crystal; symmetry; case; theory; remark; result
ordered Hf0.25Zr0.5Ti0.25Si; Pm; Nb-on-Zr substitution (Nb_Zr) (site 1 of 2), dopant: Nb, 25%; PW91; -; DOS within ~0.4 eV of EF 0.379 states/eV per atom
CoFe4; R-3m; Mn-on-Co substitution (Mn_Co), dopant: Mn, 14.3%; PBE; -; "DOS within ~0.4 eV of EF 0.778 states/eV per atom; spin polarization near the Fermi level 6.09 %; total magnetization of the cell 79.61 μ_B; largest local spin magnetic moment μ_spin 2.579 μ_B"
AlNi4La; P-6m2; In-on-Al substitution (In_Al), on 1 of 6 sublattice sites; r2SCAN; -; DOS within ~0.4 eV of EF 0.644 states/eV per atom
Co5Fe; Cm; Ru-on-Co substitution (Ru_Co) (site 6 of 10), dopant: Ru, 5%; PBEsol; -; "DOS within ~0.4 eV of EF 1.311 states/eV per atom; spin polarization near the Fermi level -13.31 %; total magnetization of the cell 37.07 μ_B; largest local spin magnetic moment μ_spin 2.323 μ_B"
W2TaN3; P31c; neutral W vacancy defect (Vac_W) (site 1 of 2), 36-atom supercell; PBEsol; -; DOS within ~0.4 eV of EF 0.337 states/eV per atom
ordered W0.8Mo0.2N; P-6m2; neutral N vacancy defect (Vac_N) (site 3 of 3), 40-atom supercell; PBEsol; -; DOS within ~0.4 eV of EF 0.456 states/eV per atom
GeSSe; P-3m1; neutral Se vacancy defect (Vac_Se), 54-atom supercell; PBE+D3(BJ); -; DOS within ~0.4 eV of EF 0.196 states/eV per atom
Sn3CdO4; -; Ag-on-Sn substitution (Ag_Sn) (site 2 of 2) in a sheet, dopant: Ag, 16.7%; PBE; -; DOS within ~0.4 eV of EF 0.274 states/eV per atom
PdTa2S6; C2/m; Sb-on-S substitution (Sb_S) (site 1 of 3), on 1 of 18 sublattice sites; LDA; -; DOS within ~0.4 eV of EF 0.266 states/eV per atom
MnSTe; Pca21; -; PBE; -; "DOS within ~0.4 eV of EF 0.681 states/eV per atom; spin polarization near the Fermi level -67.11 %; largest local spin magnetic moment μ_spin 1.459 μ_B"
Pt4YLaSi4; Cmmm; neutral Pt vacancy defect (Vac_Pt) (site 1 of 2), 30-atom supercell; r2SCAN; -; DOS within ~0.4 eV of EF 0.371 states/eV per atom
ordered TiTa0.5Nb0.5Ru2; P4/mmm; neutral antisite Ru on the Ta sublattice (Ru_Ta), 32-atom supercell; PBE; -; DOS within ~0.4 eV of EF 0.785 states/eV per atom
Hg3Li; P63/mmc; Cu-on-Li substitution (Cu_Li), +1.2% biaxial strain in the (0001) plane, 1/6 doping; optB88-vdW; -; DOS within ~0.4 eV of EF 0.259 states/eV per atom
HfTi2CN2; P3m1; -; LDA; -; DOS within ~0.4 eV of EF 0.346 states/eV per atom
PdSe2; Pa-3; Au substituting for Pd, 1 in 8; PBE; -; DOS within ~0.4 eV of EF 0.571 states/eV per atom
Ni2In3; P-3m1; -; r2SCAN; -; DOS within ~0.4 eV of EF 0.342 states/eV per atom
CuTe; -; P-on-Te substitution (P_Te) in a sheet, dopant: P, 6.25%; PBE; -; DOS within ~0.4 eV of EF 0.388 states/eV per atom
TiNbC2; P4/mmm; neutral Ti vacancy, 32-atom cell; rev-vdW-DF2; -; DOS within ~0.4 eV of EF 0.284 states/eV per atom
In3NAsSb; P3m1; neutral interstitial N (N_i), 24-atom supercell; r2SCAN; -; DOS within ~0.4 eV of EF 0.227 states/eV per atom
cubic MoBaO3; -; -; rev-vdW-DF2; -; DOS within ~0.4 eV of EF 0.410 states/eV per atom
W3NbS8; P-6m2; Sb-on-S substitution (Sb_S) (site 3 of 4), on 1 of 24 sublattice sites; LDA; doubtful; DOS within ~0.4 eV of EF 0.305 states/eV per atom
Ga6WZr; C2/m; -; r2SCAN; -; DOS within ~0.4 eV of EF 0.286 states/eV per atom
Nb2CN; R-3m; neutral N vacancy defect (Vac_N), 28-atom supercell; PBEsol; -; DOS within ~0.4 eV of EF 0.340 states/eV per atom
CoV3; Pm-3n; neutral antisite vanadium on the Co sublattice, 32-atom supercell; PBEsol; -; DOS within ~0.4 eV of EF 0.979 states/eV per atom